DFT results

[transition-state theory on optB88-vdW//r²SCAN+rVV10] clean (110) facet of W, reaction [C6H5N]H* + MoO2(acac)2 → [C6H5N]MoO2(acac)* + Hacac (MoO2(acac)2 = bis(acetylacetonato)dioxomolybdenum) at a full inhibitor layer of aniline (bound by aniline → C6H6N* + ½ H2; 2.7 per nm²), 1.48 nm² surface unit cell, gas-phase pressure of 10 Pa (remark: not checked against measurements; from a constrained structure, not a true saddle; with estimated vibrations): log10 of the rate constant of the reaction from the adsorbed state in s⁻¹ (250 °C) = -2.4
[transition-state theory on r²SCAN+rVV10] TiN(100) (clean surface), reaction [C6H6N]* + Ru(PhEt)(Et-chd) → [C6H6N]Ru(PhEt)* + Et-chd (Ru(PhEt)(Et-chd) = (1-ethyl-1,4-cyclohexadiene)(ethylbenzene)ruthenium) at a full inhibitor layer of aniline (bound by aniline → C6H6N* + ½ H2; 4.5 per nm²), less one molecule per cell,, 1.78 nm² surface unit cell, gas-phase pressure of 10 Pa (remark: not checked against measurements; with estimated vibrations): log10 of the prefactor of desorption of the gaseous product in s⁻¹ (250 °C) = 18.7, log10 of the rate constant of desorption of the gaseous product in s⁻¹ (250 °C) = 12.7
[HSE06-D3(BJ)//r²SCAN+rVV10] amorphous HfO2 with 6.7 OH per nm², ZrCl4 adsorbed on a full inhibitor layer of aniline (bound by aniline + OH* → C6H6N* + H2O; 4.2 per nm²), 1.19 nm² cell (remark: not checked against measurements; one patch of a glass that a learned potential made): molecular adsorption energy (negative if bound) = -0.71 eV
[r²SCAN+rVV10] OH-terminated amorphous SiO2 (4.1 OH nm⁻²), reaction O-H* + Mo(MeCp)(CO)2(NO) → O-Mo(CO)2(NO)* + MeCpH (Mo(MeCp)(CO)2(NO) = dicarbonyl(methylcyclopentadienyl)(nitrosyl)molybdenum) at a full inhibitor layer of acetic acid (bound by AcOH + OH* → C2H3O2* + H2O; 3.4 per nm²), 1.45 nm² surface unit cell (remark: one patch of a glass that a learned potential made; the slab has a lower form): reacting H-C distance at the transition state = 1.52 Å, reacting Mo-O distance at the transition state = 2.37 Å, reacting O-H distance at the transition state = 1.19 Å, reacting Mo-C distance at the transition state (shortest of 5) = 2.47 Å, reacting Mo-C distance at the transition state (longest of 5) = 3.61 Å
[r²SCAN+rVV10] bare Ru(0001), reaction Ru(acac)3 → C15H20O6Ru* + H* (by C-H scission; Ru(acac)3 = tris(acetylacetonato)ruthenium) at a full inhibitor layer of (dimethylamino)trimethylsilane (bound by SiMe3(NMe2) → SiC5H14N* + ½ H2; 1.9 per nm²), 1.57 nm² cell (remark: an unconfirmed saddle; the inhibitors move aside, over an unknown barrier): reacting C-H distance at the transition state = 1.58 Å, reacting H-Ru distance at the transition state = 1.75 Å, reacting C-Ru distance at the transition state = 2.37 Å